First-principles data

According to LAK on r²SCAN geometries, an O atom (bonded to 2 In and 2 Zn; 3.58 Å from the defect) at an O vacancy (charge 0; the missing O was bonded to 1 Ga and 2 Zn; nearest metals Ga at 1.4 Å, Zn at 1.8 Å, Zn at 1.9 Å, Ga at 2.9 Å and Ga at 3.0 Å) in amorphous phase of InGaZnO4 (3 K/ps quench) (remark: such values missed their lab check; a learned potential made the glass) has a quadrupole coupling C_Q of ¹⁷O of -1.89 MHz.